At the HSE level, a neutral Si vacancy (site 1 of 5) in SiGe in Pmm2 (64-atom cell, Ge-rich) (remark: doubtful: it includes the strain energy of another functional's geometry) shows a formation enthalpy of 3.7 eV.

According to GGA-PBEsol, a neutral Zr monovacancy (11-fold site) in trigonal Zr$_6$PdTe$_2$ in P31m (27-atom cell) has a density of states N(E) averaged over approximately E$_F$ ± 0.4 eV of 0.786 states/eV per atom.

At the r²SCAN level, a neutral interstitial O atom in rhombohedral Al$_7$P$_5$As$_2$ in R3m (56-atom cell) shows a largest displacement of a host atom of 0.397 Å.

At the optPBE-vdW level, the (10-11) surface of U2PN2 in P-3m1 (11.6 Å film) (remark: doubtful: it includes the strain energy of another functional's geometry) shows a surface energy per unit area of 2.0 J m⁻².

At the GGA-PBEsol level, Ta2MoCrN4 in P-6m2 shows a heat of formation of -0.8 eV per atom.

According to HSE, an O dopant on a F site in trigonal CsScHgF$_6$ in P312 (16.7% O) has a cell parameter along the c axis of 6.301 Å.

According to GGA-PBEsol, the (0001) surface of Fe6ZrGe4 in R-3m (13.1 Å film) (remark: not the ground state) has a computed energy gap of 0.0 eV.

At the GGA-PBEsol level, monoclinic MnFe$_3$Ni$_2$ in C2/m (remark: doubtful) shows a density of states N(E) averaged over approximately E$_F$ ± 0.4 eV of 1.091 states/eV per atom, a spin polarization near the Fermi level of -2.17 %, a Hill-averaged shear modulus G$_H$ of 116.2 GPa, a Hill-averaged Young's modulus of 292.1 GPa, a largest atomic spin magnetic moment of 2.197 μ_B and a Hill-averaged Poisson ratio of 0.256.

At the GGA-PBEsol level, Cd substituting for Ge in α-quartz GeO2 in P3121 (1 in 9) shows a substitutional energy of 6.5 eV.

According to r²SCAN, an Au dopant on a Ru site in tetragonal RuIrCo in I4mm (1 in 9) has a substitutional energy of 0.8 eV.

According to GGA-PBEsol, the (0001) surface of La8Ir3 in R-3 (12.2 Å film) has a WF of 2.6 eV.

At the r²SCAN level, a Hf dopant on a Sn site in Ruddlesden–Popper Ba$_3$Sn$_2$O$_7$ (1 in 4) (remark: doubtful) shows a substitutional energy of -6.0 eV.